Computed values

Task: estimate the r²SCAN-L result for an As_Te center in Pb2CdSeTe2 (P-3m1, trigonal) (1 in every 8 substituted) (remark: doubtful: the moment doesn't fit the electron count, so bands are partly filled on this k-mesh).
Answer: total magnetic moment per cell 0.889 μB and largest local spin magnetic moment μ_spin 0.101 μB

Q: What does r2SCAN meta-GGA give for S substituting for O in Cs3IrO4 (I4/mmm) (1 in 16)?
A: The total magnetic moment per cell is 8 μB and the largest local spin magnetic moment μ_spin is 0.789 μB.

Q: What does vdW-DF2 give for a Sn_i (q = 0) center in HfSn3S6Se2 (P3m1, trigonal) (36-atom supercell) (remark: doubtful)?
A: The total magnetic moment per cell is 0.000 μB.

Q: What does r2SCAN meta-GGA give for a Li_Si center in Ni2SiO4 (Fd-3m, cubic) (1 in every 4 substituted)?
A: The total magnetic moment per cell is 13 μB and the largest local spin magnetic moment μ_spin is 1.603 μB.

Task: estimate the r2SCAN meta-GGA result for an O_Cl center (1-fold site) in PtTeCl2 (P21/m, monoclinic) (1 in every 16 substituted).
Answer: total magnetic moment per cell 1 μB and largest local spin magnetic moment μ_spin 0.268 μB

Q: What does vdW-DF-cx give for a Ni_Cu center in hexagonal delafossite YCuO2 (1 in every 8 substituted)?
A: The total magnetic moment per cell is 1 μB and the largest local spin magnetic moment μ_spin is 0.858 μB.

Q: What does BLYP give for a Va_N (q = 0) center (2-fold site) in HPN2 (P212121, orthorhombic) (32-atom supercell)?
A: The total magnetic moment per cell is 1 μB and the largest local spin magnetic moment μ_spin is 0.206 μB.

Task: estimate the r²SCAN+D3(BJ) result for a Va_Sc (q = 0) center in Na2YScSe4 (P2/m, monoclinic) (32-atom supercell) (remark: doubtful: the moment doesn't fit the electron count, so bands are partly filled on this k-mesh).
Answer: total magnetic moment per cell 2 μB and largest local spin magnetic moment μ_spin 0.240 μB

Q: What does HSE12 give for a P_B center in Ta2FeB2 (P4/mbm, tetragonal) (1 in every 12 substituted) (remark: doubtful)?
A: The total magnetic moment per cell is 14.17 μB.

Q: What does optPBE-vdW give for a Cd_In center in InGaZnO4 (R3m, rhombohedral) (1 in every 4 substituted)?
A: The total magnetic moment per cell is 0.991 μB and the largest local spin magnetic moment μ_spin is 0.124 μB.

Q: What does r2SCAN meta-GGA give for a N_O center (site 4 of 4) in monazite-type CaSeO4 (1 in every 16 substituted)?
A: The total magnetic moment per cell is 1 μB and the largest local spin magnetic moment μ_spin is 0.623 μB.

Task: estimate the HLE16 result for a F_O center (site 2 of 3) in Na3NpO4 (Fmmm, orthorhombic) (1 in every 16 substituted).
Answer: total magnetic moment per cell 9.001 μB and largest local spin magnetic moment μ_spin 3.124 μB

Task: estimate the DFT (PBEsol) result for a Va_Sb (q = 0) center (site 5 of 6) in InGaAl4Sb6 (P1, triclinic) (24-atom supercell) (remark: doubtful).
Answer: total magnetic moment per cell 0.001 μB and largest local spin magnetic moment μ_spin 0.000 μB

Task: estimate the DFT (PBEsol) result for vanadium on the osmium site in Rb2OsF2Br4 (C2/m, monoclinic) (1 in every 4 substituted).
Answer: total magnetic moment per cell 7.048 μB and largest local spin magnetic moment μ_spin 1.069 μB

Q: What does DFT (PBEsol) give for a H_i (q = 0) center in AlBr4 (P-1, triclinic) (30-atom supercell)?
A: The total magnetic moment per cell is 1 μB and the largest local spin magnetic moment μ_spin is 0.895 μB.

Task: estimate the r2SCAN meta-GGA result for a Pb_Sc center in delafossite ScCuO2 (R-3m, rhombohedral) (1 in every 13 substituted).
Answer: total magnetic moment per cell 1 μB and largest local spin magnetic moment μ_spin 0.141 μB

Q: What does DFT (PBEsol) give for an In_Ti center in orthorhombic BaTiO3 (1 in every 8 substituted) (remark: doubtful)?
A: The total magnetic moment per cell is 0.492 μB and the largest local spin magnetic moment μ_spin is 0.032 μB.

Task: estimate the r²SCAN+rVV10 result for a Va_O (q = 0) center (4-fold site) in BiFeAl2O6 (R3, rhombohedral) (40-atom supercell) (remark: not the ground state).
Answer: total magnetic moment per cell 18 μB and largest local spin magnetic moment μ_spin 3.920 μB

Q: What does rVV10 give for a Mo_Sb center (site 4 of 4) in Sb4Te3 (C2/m, monoclinic) (1 in every 24 substituted)?
A: The total magnetic moment per cell is 2.982 μB and the largest local spin magnetic moment μ_spin is 2.141 μB.

Task: estimate the TM result for an Al_Ga (q = 0) center in MnGaAlO4 (Cmcm, orthorhombic) (28-atom supercell) (remark: not the ground state).
Answer: total magnetic moment per cell 20 μB and largest local spin magnetic moment μ_spin 4.515 μB

Task: estimate the PBEsol+SOC result for a Fe_S center (site 4 of 8) in AsS2 (P21, monoclinic) (1 in every 16 substituted).
Answer: total magnetic moment per cell 2.002 μB, largest local spin magnetic moment μ_spin 2.087 μB and largest magnitude of the atomic orbital moment μL 0.071 μB

Task: estimate the DFT (PBEsol) result for a Cu_Zn center (site 2 of 4) in Cd4Zn4S3Se5 (P3m1, trigonal) (1 in every 12 substituted) (remark: doubtful).
Answer: total magnetic moment per cell 0.092 μB and largest local spin magnetic moment μ_spin 0.027 μB

Q: What does DFT (PBEsol) give for a Va_Al (q = 0) center (site 4 of 5) in Ga2Al5As4Sb3 (R3m, rhombohedral) (42-atom supercell) (remark: doubtful: it relaxed to a cell whose proportions differ from the given one's by over 8%)?
A: The total magnetic moment per cell is 0.558 μB and the largest local spin magnetic moment μ_spin is 0.081 μB.

Task: estimate the r2SCAN meta-GGA result for a neutral H interstitial in Pu2O3 (P-3m1) (30-atom cell).
Answer: total magnetic moment per cell 59 μB and largest local spin magnetic moment μ_spin 4.924 μB

Q: What does HSE06 hybrid DFT give for a Cr_Nb center in cubic pyrochlore Ca2Nb2O7 (1 in every 8 substituted)?
A: The total magnetic moment per cell is 1 μB.

Q: What does DFT (PBEsol) give for a Va_As (q = 0) center (site 3 of 6) in In4Al3As6Sb (Cm, monoclinic) (42-atom supercell) (remark: doubtful)?
A: The total magnetic moment per cell is 0.500 μB and the largest local spin magnetic moment μ_spin is 0.048 μB.

Task: estimate the r2SCAN meta-GGA result for Sb substituting for Se (site 3 of 3) in Pb8S5Se3 (Cm) (16.7% Sb) (remark: doubtful).
Answer: total magnetic moment per cell 0.172 μB and largest local spin magnetic moment μ_spin 0.049 μB

Task: estimate the HLE17 result for a Va_As (q = 0) center (site 2 of 2) in YScAs2O8 (I-4m2, tetragonal) (36-atom supercell).
Answer: total magnetic moment per cell 1.032 μB and largest local spin magnetic moment μ_spin 0.269 μB

Task: estimate the r2SCAN meta-GGA result for a Ni_Sb (q = 0) center in Ba3NiSb2O9 (P-3m1, trigonal) (30-atom supercell).
Answer: total magnetic moment per cell 4.957 μB and largest local spin magnetic moment μ_spin 1.797 μB

Task: estimate the r²SCAN+rVV10 result for a Va_Ba (q = 0) center in Ba2CaCr2O6 (I4/mmm, tetragonal) (44-atom supercell).
Answer: total magnetic moment per cell 22 μB and largest local spin magnetic moment μ_spin 2.383 μB

Q: What does vdW-DF2 give for a Va_Ta (q = 0) center in TaOCl2Br (C2/m, monoclinic) (30-atom supercell)?
A: The total magnetic moment per cell is 1.001 μB and the largest local spin magnetic moment μ_spin is 0.172 μB.

Q: What does TM give for C substituting for N (site 3 of 8) in Y2Sc5InN8 (R3m) (1 in 24) (remark: doubtful: the moment doesn't fit the electron count, so bands are partly filled on this k-mesh)?
A: The total magnetic moment per cell is 0.768 μB and the largest local spin magnetic moment μ_spin is 0.221 μB.